| compound | system | theory | remark | energy relative to the polar Pca21 film [meV per formula unit] |
|---|---|---|---|---|
| Sc-substituted Pbca ZrO2 (antipolar orthorhombic), Sc/(all cations) = 12.5%, compensating O vacancy site fraction = 3.12% | Zr28Sc4O62 SQS supercell, one configuration, matched to the polar phase's (001) plane at -2% biaxial strain, own lowest-energy orientation | HSE06 on r²SCAN+rVV10 geometries | not checked against measurements; the polar phase is strongly distorted | -26.2 |
| polar orthorhombic (Pca21) Hf0.5Zr0.5O2 with Gd on 12.5% of the cation sites and compensating vacancies on 3.12% of the O sites | clamped to the polar phase's (001) plane at +2% biaxial strain, in its own lowest orientation, one quasi-random Hf14Zr14Gd4O62 cell | GGA-PBEsol | not checked against measurements | -15.2 |
| ZrO2:La (6.25 cat%) in the monoclinic P21/c phase with compensating V_O on 1.56% of sites | Zr30La2O63 SQS supercell, one configuration, matched to the polar phase's (001) plane at -2% biaxial strain, own lowest-energy orientation | r²SCAN+rVV10 | not checked against measurements | -1.7 |
| ZrO2:Y (12.5 cat%) in the monoclinic P21/c phase with compensating V_O on 3.12% of sites | Zr28Y4O62 SQS supercell, one configuration, matched to the polar phase's (111) plane at +2% biaxial strain, own lowest-energy orientation | r²SCAN | not checked against measurements; the polar phase is strongly distorted; a more distorted form of the stress-free polar phase is lower | -11.1 |
| polar o-ZrO2 with 6.25% of the cations replaced by Lu and 1.56% of the O sites left vacant as compensation | Zr30Lu2O63 SQS supercell, one configuration, matched to the polar phase's (111) plane at +2% biaxial strain, own lowest-energy orientation | r²SCAN+rVV10 | not checked against measurements | 0.0 |
| tetragonal (P42/nmc) Hf0.5Zr0.5O2 | clamped to the polar phase's (101) plane at +2% biaxial strain, in its own lowest orientation, one quasi-random Hf16Zr16O64 cell | HSE06 on r²SCAN+rVV10 geometries | the same calculation in r2SCAN+rVV10 missed its lab check; the tetragonal cell is distorted, and is tetragonal only on average | 37.3 |
| antipolar orthorhombic (Pbca) HfO2 with Sc on 6.25% of the cation sites and compensating vacancies on 1.56% of the O sites | clamped to the polar phase's (001) plane at -2% biaxial strain, in its own lowest orientation, one quasi-random Hf30Sc2O63 cell | r²SCAN+rVV10 | not checked against measurements | -47.9 |
| polar o-ZrO2 with 6.25% of the cations replaced by Nd and 1.56% of the O sites left vacant as compensation | Zr30Nd2O63 SQS supercell, one configuration, matched to the polar phase's (111) plane at -2% biaxial strain, own lowest-energy orientation | HSE06 on r²SCAN+rVV10 geometries | not checked against measurements | -0.6 |
| HfO2 with the monoclinic P21/c structure and dual cation substitution by Al (6.25%) and Nb (6.25%) | Hf28Al2Nb2O64 SQS supercell, one configuration, matched to the polar phase's (001) plane at -2% biaxial strain, own lowest-energy orientation | r²SCAN+rVV10 | not checked against measurements | -38.9 |
| Sn-alloyed polar Pca2₁ ZrO2 with Sn on 6.25% of cation sites | Zr30Sn2O64 SQS supercell, one configuration, matched to the polar phase's (111) plane at -2% biaxial strain, own lowest-energy orientation | HSE06 on r²SCAN+rVV10 geometries | not checked against measurements | -0.4 |
| Y-doped tetragonal (P42/nmc) HfO2 with Y on 6.25% of cation sites and compensating vacancies on 1.56% of O sites | Hf30Y2O63 SQS supercell, one configuration, matched to the polar phase's (111) plane at -1% biaxial strain, own lowest-energy orientation | r²SCAN+rVV10 | this method missed its lab check; the tetragonal cell is distorted, and is tetragonal only on average | 34.6 |
| polar o-HfO2 with 6.25% of the cations replaced by Gd and 1.56% of the O sites left vacant as compensation | Hf30Gd2O63 SQS supercell, one configuration, matched to the polar phase's (111) plane at -3% biaxial strain, own lowest-energy orientation | GGA-PBEsol | not checked against measurements | -3.9 |
| Hf0.5Zr0.5O2:Lu (6.25 cat%) in the monoclinic P21/c phase with compensating V_O on 1.56% of sites | Hf15Zr15Lu2O63 SQS supercell, one configuration, matched to the polar phase's (001) plane at -2% biaxial strain, own lowest-energy orientation | LDA | not checked against measurements | -25.2 |
| antipolar orthorhombic (Pbca) HfO2 with Y on 12.5% of the cation sites and compensating vacancies on 3.12% of the O sites | clamped to the polar phase's (001) plane at +2% biaxial strain, in its own lowest orientation, one quasi-random Hf28Y4O62 cell | r²SCAN+rVV10 | not checked against measurements | -20.4 |
| antipolar orthorhombic (Pbca) ZrO2 with Ce on 6.25% of the cation sites | clamped to the polar phase's (001) plane at +3% biaxial strain, in its own lowest orientation, one quasi-random Zr30Ce2O64 cell | HSE06 on r²SCAN+rVV10 geometries | not checked against measurements | -1.1 |
| ZrO2:Ba (6.25 cat%) in the monoclinic P21/c phase with compensating V_O on 3.12% of sites | Zr30Ba2O62 SQS supercell, one configuration, matched to the polar phase's (111) plane at -2% biaxial strain, own lowest-energy orientation | LDA | not checked against measurements | 41.2 |
| polar o-HfO2 with 6.25% of the cations replaced by Ba and 3.12% of the O sites left vacant as compensation | Hf30Ba2O62 SQS supercell, one configuration, matched to the polar phase's (001) plane at +2% biaxial strain, own lowest-energy orientation | LDA | not checked against measurements | -19.4 |
| monoclinic (P21/c) HfO2 with Ca on 6.25% of the cation sites and compensating vacancies on 3.12% of the O sites | clamped to the polar phase's (001) plane at +2% biaxial strain, in its own lowest orientation, one quasi-random Hf30Ca2O62 cell | GGA-PBEsol | not checked against measurements | -72.6 |
| cation-codoped polar orthorhombic Hf0.5Zr0.5O2 containing Y (6.25% of cation sites) and Ta (6.25% of cation sites) | Hf14Zr14Y2Ta2O64 SQS supercell, one configuration, matched to the polar phase's (001) plane at +2% biaxial strain, own lowest-energy orientation | LDA | not checked against measurements | -10.2 |
| t-phase Hf0.5Zr0.5O2 (space group P42/nmc) with 6.25 cation% Sn | Hf15Zr15Sn2O64 SQS supercell, one configuration, matched to the polar phase's (111) plane at -2% biaxial strain, own lowest-energy orientation | LDA | the same calculation in r2SCAN+rVV10 missed its lab check; the tetragonal cell is distorted, and is tetragonal only on average | 17.7 |
| tetragonal (P42/nmc) ZrO2 | clamped to the polar phase's (101) plane at +2% biaxial strain, in its own lowest orientation | LDA | the same calculation in r2SCAN+rVV10 missed its lab check | 6.9 |
| polar orthorhombic (Pca21) ZrO2 with Er on 6.25% of the cation sites and compensating vacancies on 1.56% of the O sites | clamped to the polar phase's (111) plane at +2% biaxial strain, in its own lowest orientation, one quasi-random Zr30Er2O63 cell | r²SCAN+rVV10 | not checked against measurements | 0.0 |
| Ti-alloyed polar Pca2₁ ZrO2 with Ti on 12.5% of cation sites | Zr28Ti4O64 SQS supercell, one configuration, matched to the polar phase's (111) plane at 0% biaxial strain, own lowest-energy orientation | r²SCAN+rVV10 | not checked against measurements | 0.0 |
| centrosymmetric orthorhombic (Pbcn) HfO2 with Ti dopants on 12.5% of the metal sites | Hf28Ti4O64 SQS supercell, one configuration, matched to the polar phase's (111) plane at +2% biaxial strain, own lowest-energy orientation | r²SCAN | not checked against measurements | -10.6 |